Simulation summary

When orthorhombic NbPd$_2$ in Immm (at 3 GPa) is calculated with HSE12s, the calculated VBM–CBM gap is 0.00 eV.
When CaC4O4 in I41/amd (+1.6% uniaxial strain along [100]) is calculated with r2SCAN, the V/N is 13.7 Å3/atom.
When monoclinic Mg$_4$MnCd$_3$S$_4$Te$_4$ in Cm (+4.5% uniaxial strain along [010], other dimensions held) is calculated with MACE-MPA-0+D3(BJ) (machine-learned potential), the energy difference ΔE with respect to the unstrained lattice is 11.28 meV/atom and the σ$_{uniaxial}$ (tensile > 0) is 2.765 GPa.
When hexagonal FePtSi in P6$_3$/mmc (on the lattice of FeNiSi) is calculated with LDA, the calculated VBM–CBM gap is 0.00 eV.
We ran PBEsol+DMFT on MoCrPt6 in P4/mmm (+1% biaxial strain in the (100) plane) and found that its highest long-lived on-site d-electron moment in the paramagnetic (PM) phase is 3.967 μB and its max. instantaneous d moment is 4.114 μB.
We ran SG4 on tetragonal ordered Zn$_{0.2}$Hg$_{0.8}$Se$_{0.4}$Te$_{0.6}$ in I$\bar{4}$m2 and found that its bulk modulus B is 46 GPa.
We ran r2SCAN on trigonal InGa$_4$AlN$_6$ in P3 (-1% uniaxial strain along [0001]) and found that its mean ε$_{trans}$ is 0.218 %.
We ran r2SCAN on tetragonal MoPd$_8$ in I4/mmm (-1.5% biaxial strain in the (001) plane) and found that its energy difference ΔE with respect to the unstrained lattice is 4.334 meV/atom and its average of the two in-plane principal stresses (tension taken as positive) is -3.388 GPa.
We ran HSE06 on BeZn3SeTe3 in Amm2 and found that its ΔH$_f$ is -0.64 eV atom⁻¹.
When tetragonal NbCo$_3$Al$_2$ in P4/mmm is calculated with PBEsol+DMFT, the highest long-lived on-site d-electron moment in the paramagnetic (PM) phase is 0.149 μB, the max. instantaneous d moment is 1.724 μB and the quasiparticle mass enhancement 1/Z is 1.341.
We ran SevenNet-l3i5 (machine-learned potential) on In3GaAl2Sb6 in C222 and found that its V/N is 33.2 Å3/atom.
We ran PET-MAD-S 1.6 (machine-learned potential) on tetragonal K$_2$CdSiTe$_4$ in I$\bar{4}$2m and found that its ΔH$_f$ is -0.78 eV atom⁻¹.
When hexagonal InBi$_2$ in P6/mmm is calculated with SevenNet-0 (machine-learned potential) (remark: without LO-TO splitting), the ω$_{max}$(Γ) is 57 cm^-1.
As measured, unstrained InBO3 (calcite type, R-3c) has a band gap of 5.3 eV (powder). We ran GW (G₀W₀@PBE) on calcite-type InBO$_3$ (+2% uniaxial strain along [1-100]) and found that its calculated VBM–CBM gap is 4.74 eV.
We ran PBEsol on trigonal HgZn$_2$S$_2$Se in P3m1 and found that its V/N is 22.2 Å3/atom.
We ran MACE-MPA-0 (machine-learned potential) on orthorhombic Sc$_3$HfCo$_4$ in Pmmm (-1.5% biaxial strain in the (001) plane) and found that its energy difference ΔE with respect to the unstrained lattice is 4.918 meV/atom and its average of the two in-plane principal stresses (tension taken as positive) is -3.507 GPa.
We ran PBEsol on monoclinic MgIn$_2$Se$_2$Te$_2$ in C2 and found that its electron effective mass m* is 0.13 m0.
We ran mTASK on monoclinic ordered W$_{0.5}$Mo$_{0.5}$Se$_{0.75}$Te$_{1.25}$ in Cm (at 8 GPa) and found that its calculated VBM–CBM gap is 0.73 eV.
We ran PBEsol on kesterite Ag$_2$ZnSiS$_4$ (-4.5% biaxial strain in the (001) plane) (remark: doubtful) and found that its hole effective mass m$_h$* harmonically averaged over directions is 1.124 m0.
We ran PBEsol on trigonal MgY$_2$S$_3$ in P$\bar{3}$m1 and found that its a is 3.782 Å, its lattice parameter c is 9.464 Å, its ρ$_{calc}$ is 4.226 g/cm^3 and its ⟨d$_{NN}$⟩ is 2.639 Å.
When orthorhombic V$_3$GaN in Cmcm is calculated with PBEsol, the V/N is 11.6 Å3/atom.
When tetragonal Au$_2$In$_4$Sn in I4mm is calculated with PBEsol, the V/N is 22.6 Å3/atom.
When triclinic C$_7$H$_6$FN$_3$O$_4$S$_2$ in P1 (+1.2% biaxial strain in the (001) plane) is calculated with optB88-vdW (remark: doubtful), the hole effective mass m$_h$* harmonically averaged over directions is 6.771 m0.
When monoclinic CrPd$_3$Au in C2/c (spins ferromagnetic) is calculated with r2SCAN-L, the electronic density of states near the Fermi level (within about 0.2 eV) is 1.051 states/eV per atom, the spin polarization ratio near the Fermi energy is 56.44 % and the largest local magnetic moment (spin contribution) is 3.348 μB.